Within r2SCAN ΔSCF on r2SCAN+rVV10 geometries, an In atom (in C2H6In; bonded to 2 C, and to 2 F of the surface) of reacted InMe3 (split into C2H6In (on Al and F) and CH3 (on Al)) on AlN(0001) with a 3:4 ratio of adsorbed F to top-layer Al (areal coverage of 1.00 per square nanometer) (remark: not checked against measurements; the slab has an unscreened polarization field; other products may be lower) is found to have a core-level In 3d5/2 binding-energy shift (relative to In bonded to 3 C in gaseous InMe3) of 1.35 eV, an initial-state part of the In 3d5/2 shift (relative to In bonded to 3 C in gaseous InMe3) of 2.24 eV and a final-state (screening) part of the In 3d5/2 shift (relative to In bonded to 3 C in gaseous InMe3) of -0.89 eV.
The (V_Al–Hf_Al) defect complex in corundum (Al2O3) (charge 0, spin 1, about C1 symmetry, nucleus: O with 4 Al at 1.85 to 2.10 Å, 5.55 Å from the atom with the most spin) was studied in HSE06, where its isotropic ¹⁷O hyperfine coupling a equals -17.9 MHz, its axial ¹⁷O hyperfine coupling b (A∥ = a + 2b) equals -12.3 MHz, its quadrupole coupling eQVzz/h of ¹⁷O equals 3.50 MHz, its field-gradient asymmetry η equals 0.73, its net spin on the atom (in its Voronoi cell) equals 0.141 electrons and its net s spin on the atom (in its PAW sphere) equals 0.005 electrons.
An ordered monolayer of the carboxylic acid C9H18O2 (R-COOH → RCOO* + ½ H2, R = octyl) on bare Nb(110) (4.34 molecules per nm², 1 per cell) was studied in BEEF-vdW on rev-vdW-DF2 geometries (remark: not checked against measurements), where its work function of the uncoated surface equals 4.68 eV.
the dissociation of adsorbed SiICH3 into adsorbed SiCH3 and I on Si/Ti-terminated C54 TiSi2(131) (a < b < c setting) was studied in r2SCAN+rVV10//rev-vdW-DF2 (remark: the same calculation in rev-vdW-DF2 missed its lab check), where its activation barrier from the adsorbed reactant equals 0.06 eV.
Random substitution of aluminum by platinum in cubic Al [Fm-3m] (concentration of 2.9 per 100 host sites) was studied in r2SCAN on PBEsol geometries, where its density of states at the Fermi level equals 0.36 states/(eV atom).
an adlayer of NH2 on Al/Cu-terminated θ-CuAl2(101) (1.41 nm² cell) was studied in optB88-vdW//rev-vdW-DF2 (remark: not checked against measurements; the surface itself rearranges), where its mean formation energy per adsorbate (2.8 per nm², against NH3(g) and H2(g)) equals -0.95 eV, its mean formation energy per adsorbate (4.3 per nm², against NH3(g) and H2(g)) equals -0.95 eV, its mean formation energy per adsorbate (5.7 per nm², against NH3(g) and H2(g)) equals -0.88 eV, its mean formation energy per adsorbate (8.5 per nm², against NH3(g) and H2(g)) equals -0.76 eV and its mean formation energy per adsorbate (9.9 per nm², against NH3(g) and H2(g)) equals -0.72 eV.
Within r2SCAN+rVV10//rev-vdW-DF2, CH2 on iridium(111) with a Me-amd precoverage of 2.5 per nm² (1.61 nm² cell, Me-amd: N,N'-dimethylacetamidinate) (remark: the same calculation in rev-vdW-DF2 missed its lab check on clean surfaces; an adsorbed state may be short-lived; the clean surface's cell may differ in width) is found to have a change in adsorption energy from the clean surface (positive if weaker) of 0.17 eV.
The (Ca_Ga–As_N) defect complex in GaN (charge +2, spin 1/2, about C1 symmetry, nucleus: N with 1 As at 1.88 Å, 2 Ga at 1.95 to 1.96 Å and 1 Ca at 2.22 Å, 1.88 Å from the atom with the most spin) was studied in HSE06, where its net p spin on the atom (in its PAW sphere) equals 0.067 electrons.
An N atom (bonded to 1 H at 1.01 Å and 2 Si at 1.70 Å; 3.1 Å from the defect's centre; 4.2 Å into the amorphous Si3N4 from the interface) at a Si dangling bond (backed by three N) with added Br (charge 0; 2.6 Å into the amorphous Si3N4 from the interface) in a stack of SiO2 on Si3N4 was studied in HSE06 ΔSCF (remark: atoms' shifts narrowly missed their lab check; one small model of the interface), where its core-level N 1s binding-energy shift (relative to the same atom without the defect) equals -0.40 eV.
O substituted for the threefold-coordinated N of a dangling bond backed by three Ga, near the interface of SiO2 with the polar faces of GaN (d = 1.1 Å into GaN, interface 2: N-polar GaN(000-1)/SiO2) was studied in HSE06 (remark: one site in one model), where its length of the O atom's shortest bond, to Ga (charge state 0) equals 1.870 Å and its intrinsic atomic orbital (IAO) charge of the O atom (charge state 0) equals -0.74 e.
The etch step (*Ge)SiI3 + H(g) → *Ge• + SiHI3(g) (H• breaking the last Si-Ge back bond, from the Si side) on H-Ge(111) surface with each top Ge atom singly terminated (cell area 1.25 nm²) was studied in HSE06-D3(BJ)//r2SCAN+rVV10 with a ωB97M-V cluster correction (remark: r2SCAN+rVV10 missed its lab check on barriers; a lower path may exist; any barrier to the etchant's arrival is left out; for an etchant aimed at that atom, though a free one may go elsewhere; its electronic state is in doubt; semilocal DFT tends to lower or remove radicals' barriers), where its transition-state energy (relative to the separated reactants) equals -0.57 eV and its reverse barrier (from the adsorbed products) equals 0.71 eV.
hydroxylated MgO(111), with 13.1 bridging OH per nm², after replacing 1.1 OH per nm² by Br (0.92 nm² cell) was studied in r2SCAN+rVV10, where its number of broken back bonds in the cell equals 0.
the gas-phase ion-pair formation e⁻ + ScH(OiPr)2 → ScH(OiPr)⁺ + OiPr⁻ + e⁻ was studied in r2SCAN-D4//ωB97X-D3(BJ) (remark: not checked against measurements), where its thermochemical threshold energy at 0 K equals 9.15 eV.
The open step along [1-100] on the (0001) surface of Ti [P63/mmc] (unreconstructed, one layer high, from the vicinal (1 1 -2 11) surface with terraces 8.0 Å wide, mean of two alternating steps, mean over the Ti atoms with 6 neighbours within 3.41 Å) was studied in PBEsol, where its outward displacement from the bulk site (normal to the vicinal surface) equals -0.20 Å, its mean change in its bond lengths from the bulk equals -3.3 % and its centre of its occupied d states (relative to the Fermi level) equals -0.90 eV.
Within rev-vdW-DF2, the reaction CH3OH* → CH3* + OH* on Mo(110) precovered with 1.1 PhMe per nm² (supercell area of 1.75 nm²) (remark: this method missed its lab check on clean surfaces' barriers) is found to have an activation barrier from the adsorbed reactant of 0.93 eV and a reverse activation barrier from the separately adsorbed products of 2.91 eV.
Within ωB97M-V/SMD//B3LYP-D4, Si-N bond breaking by HF(aq) plus H3O⁺(aq) in SiCN modeled as a Si(OH)3-N(CH3)SiH3 cluster (associative route in 1 M pre-associated etchant with 3 extra explicit solvent waters) (remark: this method missed its lab check; ωB97M-V's Si-N barriers are far below those from measured etch rates) is found to have a gas-phase electronic part of the Gibbs energy barrier at 25 °C of 57.6 kJ/mol, a continuum solvation part of the Gibbs energy barrier at 25 °C of -27.7 kJ/mol, a zero-point part of the Gibbs energy barrier at 25 °C of -6.4 kJ/mol, a thermal enthalpy part of the Gibbs energy barrier at 25 °C of 0.1 kJ/mol and an entropic (-TΔS) part of the Gibbs energy barrier at 25 °C of -0.9 kJ/mol.
Within r2SCAN, an O atom (bonded to 2 In and 1 Zn; to 3 In and 1 Zn without the defect; 3.34 Å from the defect) at an O vacancy (charge +2; the missing O was bonded to 2 In and 1 Zn; nearest metals In at 2.4 Å, Zn at 2.5 Å, In at 2.6 Å, In at 3.3 Å and In at 3.6 Å) in amorphous In-Ga-Zn oxide (In:Ga:Zn = 10:1:1) (remark: not checked against measurements; a learned potential made the glass; the structure isn't a minimum in HSE06; includes a lasting rearrangement of the glass; without the cell's charged background, about 0.2 eV higher per unit of positive charge; with the core hole its sign may differ) is found to have an initial-state O 1s binding-energy shift (relative to its element's mean in the defect-free film) of -0.26 eV and an initial-state O 1s binding-energy shift (relative to the same atom without the defect) of -0.38 eV.
A Ga atom (bonded to 4 O; 3.58 Å from the defect) at an O vacancy (charge +2; the missing O was bonded to 1 In and 2 Ga; nearest metals Ga at 1.8 Å, In at 2.1 Å, Ga at 2.6 Å, Ga at 3.2 Å and In at 3.3 Å) in amorphous indium gallium oxide with an atomic In:Ga ratio of 1:2 was studied in r2SCAN (remark: such values missed their lab check; a learned potential made the glass; includes a lasting rearrangement of the glass), where its quadrupole coupling C_Q of ⁷¹Ga equals 17.1 MHz and its field-gradient asymmetry η equals 0.47.
Within r2SCAN+rVV10, a neutral Se atom on As's site in pristine GaAs(001) c(4×4)β (1.28 nm² supercell) (remark: this method missed its lab check; may include the trapping of the dopant's carrier) is found to have a segregation energy from the eighth atomic layer to the top atomic layer (negative if favourable) of -0.08 eV, a segregation energy from the eighth atomic layer to the fourth atomic layer (negative if favourable) of -0.51 eV and a segregation energy from the eighth atomic layer to the sixth atomic layer (negative if favourable) of -0.15 eV.
An unsupported 0.78-nm-thick nanosheet with (10-11) faces, made of hexagonal TaSi2 [P6_222] (20-layer slab, Si-terminated on both sides, outermost Si–Si interlayer spacing 0.67 Å before relaxation, transport along [1-210] at 300 K) was studied in r2SCAN (remark: not checked against measurements), where its ballistic conductance per width equals 2.06 G₀/nm, its ballistic conductance per cross-sectional area equals 0.205 ×10¹⁵ S/m², its ratio to the bulk's ballistic conductance per area equals 0.550 and its ratio to the bulk's conductivity (at the same constant relaxation time) equals 0.235.
Within LC-ωPBE-D3(BJ)/SMD//B3LYP-D4 with no outer waters and a literature proton hydration energy, the aqueous half-reaction [Ce(C2H6O7P2)(H2O)7]²⁺ + e⁻ ⇌ [Ce(C2H6O7P2)(H2O)6]⁺ + H2O (ligand, in any protonation state: 1-hydroxyethane-1,1-diphosphonate) (remark: the same calculation in ωB97M-V/SMD missed its lab check; the method's mean absolute error on like measurements is 0.44 V) is found to have a standard reduction potential vs SHE of 2.50 V.
The reaction Ba* + 2 F* + CH3OH(g) → Ba vacancy + BaF(OCH3)(g) + HF(g) at a top Ba atom (originally bonded to 7 F) on BaF2 (111) surface (1.48 nm² supercell) was studied in HSE06-D3(BJ)//r2SCAN+rVV10 (remark: r2SCAN+rVV10 missed its lab check on which materials etch), where its overall reaction energy per atom removed equals 6.59 eV.
SnS-structured monolayer SnGeSeTe with Ge and Te uppermost and Sn and Se lowermost (diagonal polar variant, own equilibrium lattice constants) was studied in LDA (remark: not checked against measurements), where its energy relative to the polar form equals 0.51 meV per 4-atom cell.
the aqueous oxidation of the Si-H bond of Si(GeH3)3-H (a SiGe cluster model) by H2O2 with F⁻ (3 more explicit waters, c(etchant) = 1 mol/L, etchant preassembled, oxidation in multiple steps) was studied in ωB97M-V/C-PCM//B3LYP-D4 (remark: this method missed its lab check; the change with temperature is unreliable), where its log10 of the Eyring rate per bond in s⁻¹ (80 °C, 1 mol/L of preassociated etchant) equals -7.9.